Computed values

| crystal | symmetry | functional | ε$_{s}$ | measured |
|---|---|---|---|---|
| layered perovskite strontium pyroniobate | Cmc2$_{1}$, orthorhombic | r2SCAN0 | 44.0 | static permittivity = 42 (at 100 kHz) |